Computed values

Formula & Symmetry & System & Method & Remark & Result \\
\hline
rutile ruthenium dioxide & - & Na replacing Ru (Na(Ru)), site fraction 1/8 & LAK & doubtful: it includes the strain energy of another functional's geometry & substitutional energy 0.6 eV \\
tetragonal RhPt(101) surface & P4/nmm, no. 129 & thickness t = 10.2 Å & r²SCAN+SOC & doubtful & density of states within about 0.2 eV of the Fermi energy 1.557 states/eV per atom \\
tetragonal Fe₈Pt & I4/mmm, no. 139 & - & PET-OMat-S (machine-learned potential) & - & C44 104.5 GPa; max. Γ phonon freq. (computed cell) 316.7 cm^-1; Hill-averaged Poisson ratio 0.293; longitudinal wave velocity of the polycrystalline aggregate 5.125 km/s; polycrystalline shear wave velocity 2.771 km/s; elastic Debye temperature θD 399.4 K \\
tetragonal LaRuGe(100) surface & P4/nmm, no. 129 & thickness t = 17.2 Å & HSE & - & work function 3.2 eV \\
tetragonal Rb₂MnBr₄ & I4/mmm, no. 139 & Cl replacing Br (Cl(Br)) (next to 1 Mn), site fraction 1/16 & SOGGA11 & - & total spin magnetic moment of the cell 0.000 μ_B; largest on-site spin moment 4.425 μ_B \\
PbSnS₂ & - & slab cut parallel to the (101̄0) plane, approx. thickness: 8 Å, orientation: {211} (parent cubic basis) & DFT-LDA & - & ionisation energy 4.8 eV \\
rhombohedral PtNiPb₂O₆ & R3, no. 146 & neutral Pb vacancy (V(Pb)) (site 1 of 2), supercell size: 40 atoms & r²SCAN & not the ground state & density of states within about 0.4 eV of the Fermi energy 0.270 states/eV per atom; spin polarization near EF -12.39 %; total spin magnetic moment of the cell 7.335 μ_B; largest on-site spin moment 1.619 μ_B \\
Ba8Rh2AsP & P-1 & - & PET-OMat-S (machine-learned potential) & - & formation enthalpy -0.5 eV per atom \\
orthorhombic V₂Rh₃(010) surface & Immm, no. 71 & thickness t = 5.4 Å & r²SCAN & doubtful: the cells may differ in a second way, such as a distortion that only some of them made, so their differences needn't come from the stated change & net magnetic moment μ 0.7 μB per atom \\
Zr2PtPd5 & Pbam & neutral Zr vacancy, 32-atom cell, from the pure elements & PET-OMAD-S (machine-learned potential) & - & E_f 3.8 eV \\
BaAl2S2Se2 & Cccm & - & WC & - & hole conductivity effective mass (directional harmonic mean) 0.634 m0 \\
Ca2Pd2Au3 & C2/m & (100) surface, 13.4 Å film & GGA-PBEsol & - & density of states within about 0.2 eV of the Fermi energy 0.372 states/eV per atom \\